Calculated properties

DFT-PBEsol predicts that tetragonal In2Ni4ReMn in #123 (remark: doubtful: it includes the strain energy of another functional's geometry) has an energy of mixing from MnNi2In and ReNi2In in the Fm-3m structure of -37.57 meV/atom.